Computed values

Formula  Symmetry  Case  Method  Result
La-Ir-Au compound La3IrAu  P-1, #2  197Au nuclear gamma resonance (NGR) spectrum  r²SCAN  quadrupole splitting ΔEQ of Au 1.76 mm/s; Vzz(Au) 15.6 ×10²¹ V/m²; ηQ(Au) 0.64
lanthanum iron iridium oxide LaFeIrO6  P312, #149  193Ir nuclear gamma resonance (NGR) spectrum  r²SCAN  quadrupole splitting ΔEQ of Ir -0.06 mm/s; Vzz(Ir) -0.39 ×10²¹ V/m²; ηQ(Ir) 0.00